Computed values

When trigonal lanthana (La<sub>2</sub>O<sub>3</sub>) (space group #164) (A-type structure, in tension along [10-10], other stresses relaxed) is calculated with r²SCAN, the d(La–O) of the most stretched bond at tensile strain ε = 25% is 3.690 Å, the d(La–O) of the most stretched bond at tensile strain ε = 26.2% is 3.668 Å and the d(La–O) of the most stretched bond at tensile strain ε = 27.5% is 3.602 Å.